First-principles data

MgLi₂Ge (space group Fm3̄m) / r2SCAN, from the optical spectrum / plasma energy of the free electrons: 4.21 eV